| Compound | Case | Theory | Remark | Result |
|---|---|---|---|---|
| Cu2O(100) with 5.6 bridging OH per nm² (a model of copper's native oxide) | reaction [C4H9S]* + Ru(tmm)(CO)3 → [C4H9S]Ru(tmm)(CO)2* + CO (Ru(tmm)(CO)3 = tricarbonyl(trimethylenemethane)ruthenium) at a full inhibitor layer of butanethiol (bound by BuSH + OH* → C4H9S* + H2O; 5.6 per nm²), 1.43 nm² cell, gas at 10 Pa | transition-state theory on HSE06-D3(BJ)//r2SCAN+rVV10 | not checked against measurements; from a constrained structure, not a true saddle; the final products' energy is unknown; with estimated vibrations | log10 of the net rate per site in s⁻¹, ignoring competing reactions (150 °C) -72.1; log10 of the net rate per site in s⁻¹, ignoring competing reactions (250 °C) -58.5; log10 of the net rate per site in s⁻¹, ignoring competing reactions (350 °C) -49.2 |
| gas-phase dissociative ionization e⁻ + CuCl(SMe2) → CuCl + Me2S⁺ + 2 e⁻ | - | r2SCAN-D4//ωB97X-D3(BJ) | not checked against measurements | thermochemical threshold energy at 0 K 10.44 eV |
| bare InP (110) substrate | C atom (bonded to 2 O and C) of intact adsorbed acetic acid, surface concentration Γ = 0.68 nm⁻² | r2SCAN+rVV10 | - | shortest bond length C-O 1.23 Å; longest bond length C-O 1.31 Å; bond length C-C 1.49 Å; height above the adsorbate-free surface's top heavy atom 2.0 Å |
| glassy HfO2 | one He atom, most stable site in a single supercell, center 2.14 Å from the nearest unperturbed host atom, shortest guest–host distance d(He–O) = 2.25 Å | r2SCAN+rVV10 | not checked against measurements; a learned potential made the glass | solution energy (from the free gas, negative if bound) 0.39 eV; zero-point correction to the solution energy 0.06 eV |
| (0001)-oriented 4H-SiC in which every outermost silicon atom carries one hydrogen atom | etch step (*C)3SiH + H2O(g) → (*C)2SiH(OH) + *CH (H2O breaking the Si-C back bond), A_cell = 0.98 nm² | rev-vdW-DF2//r2SCAN+rVV10 | not checked against measurements; on the hexagonally stacked one of this polytype's two terraces | adsorption energy before reaction (negative if bound) -0.09 eV; reaction energy (from the separated reactants to the product) 1.01 eV |
| aqueous-phase hydrolysis of the Sc-O linkage by H3O⁺ in the Sc(OH)F(H2O)-OSc(OH)2(H2O) cluster representing Sc2O3 | 3 additional explicit water molecules, 1 M etchant, hydrolysis | ωB97M-V/SMD//B3LYP-D4 | this method missed its lab check; includes the metal's uptake of water; the metal may hold too few waters; forms with a further bridge, which can be much lower, were left out | Gibbs energy of the reactant complex relative to the separated reactants (25 °C) -114.9 kJ/mol; Gibbs energy of the transition state relative to the separated reactants (Sc-O breaks, 25 °C) -54.6 kJ/mol; Gibbs energy of the product complex relative to the separated reactants (25 °C) -64.1 kJ/mol |
| second intermediate in the aqueous cleavage of the Si-O bond of Si(OSi(OH)3)2F-OSi(OH)3 (a cluster model of SiO2) by acid hydrolysis with H3O⁺ | 3 further explicit waters, etchant at 1 mol/L, associative path; at this point: adduct | B3LYP-D4/C-PCM | - | Si-O distance (bond to the leaving group) 1.902 Å |
| NH2⁺ + TeBr + 2e⁻ fragmentation channel of gas-phase TeBr(NH2) under electron impact | - | ωB97M-V//ωB97X-D3(BJ) | not checked against measurements | thermochemical threshold energy at 0 K 13.38 eV |
| gas-phase reaction OsCp2 + H2O → OsCp(OH) + CpH | - | PBE0-D3(BJ) | not checked against measurements | reaction enthalpy at 298 K 267.3 kJ/mol; reaction entropy at 298 K and 1 bar 68 J/(mol K) |
| gaseous TaFCl2 | name: dichlorofluorotantalum | ωB97M-V//ωB97X-D3(BJ) | a ground state's spin is unsure; spin-contaminated | electronic energy of the triplet relative to the singlet 0.14 eV |
| SiH3(NMe2) adsorbed on β-Si3N4(0001) with 6.0 F and 6.0 NH per nm² | coverage 0.67 per nm², intact | RPBE-D3//r2SCAN+rVV10 | not checked against measurements | adsorption energy (negative if bound) -0.46 eV |
| isolated slab with 6 metal-atom layers built from bulk antipolar Pbca ZrO2 in the (001) orientation | indexed with a = 10.1 Å, b = 5.3 Å, c = 5.1 Å, clean slab biaxially strained by -1.5% | one-shot HSE06 on r2SCAN+rVV10 orbitals and geometries | this method missed its lab check; the k-mesh can miss a band edge | ionisation energy (from the bulk band edge, mean of both faces) 7.92 eV |